[DFT-PBEsol] Sr₃Mg₃N₄ in P2/m (remark: doubtful): near-Fermi-level density of states (DOS, window half-width ≈ 0.2 eV) = 0.037 states/eV per atom
[DFT-r2SCAN] Ta₂W₃N₅ in Cm: near-Fermi-level density of states (DOS, window half-width ≈ 0.2 eV) = 0.419 states/eV per atom
[DFT (LDA)] CoFe in Cm, +2.4% uniaxial strain along [100]: near-Fermi-level density of states (DOS, window half-width ≈ 0.2 eV) = 0.780 states/eV per atom, spin polarization around the Fermi energy = -63.40 %, largest local magnetic moment (spin contribution) = 2.719 μ_B; vs experiment: unstrained CoFe (Pm-3m): ordered moment = 2.8 μB (for Fe, ordered alloy, approximate, neutron diffraction and magnetization)
[DFT-PBE] NbW₂SiGe₅ in Cm: near-Fermi-level density of states (DOS, window half-width ≈ 0.2 eV) = 0.313 states/eV per atom
[DFT-PBE] ScVAlAs in Pm: near-Fermi-level density of states (DOS, window half-width ≈ 0.2 eV) = 0.478 states/eV per atom
[DFT-r2SCAN] TiMoSe₄ in P6̄m2: near-Fermi-level density of states (DOS, window half-width ≈ 0.2 eV) = 0.168 states/eV per atom
[BLYP] PtPdNi₂Ge₄ in Pm, +2.25% biaxial strain in the (001) plane: near-Fermi-level density of states (DOS, window half-width ≈ 0.2 eV) = 0.289 states/eV per atom
[DFT (LDA)] TaNbHf3Mn in R3m: near-Fermi-level density of states (DOS, window half-width ≈ 0.2 eV) = 0.865 states/eV per atom